Q: What does HSE06+SOC give for the Ga₀.₉₃₇₅In₀.₀₆₂₅As–In₀.₁₂₅Al₀.₀₆₂₅Ga₀.₈₁₂₅As₀.₇₅Sb₀.₂₅ heterointerface, pseudomorphic on GaAs(001)?
A: The conduction band offset E_c(second layer) − E_c(first layer) is 0.0222 eV, the valence band offset E_v(first layer) − E_v(second layer) is -0.388 eV, the computed E_g(first layer) is 1.19 eV and the computed E_g(second layer) is 0.825 eV.